First-principles data

* zinc substituting for hafnium near the interface of amorphous HfO$_2$ on amorphous InGa$_3$Zn$_2$O$_8$, layer: amorphous HfO$_2$, distance from interface 2: 5.6 Å, bonded atoms: 7 O: DFT (r2SCAN) (remark: one site in one model; the glass itself may hold the carrier; includes a wider rearrangement of the stack; involves a charge at which the stack's own anions bond to each other; not converged with the cell's size; the same calculation in HSE06 missed its lab check) E(0/-2) − E$_V$, with E$_V$ of amorphous InGa$_3$Zn$_2$O$_8$ 0.42 eV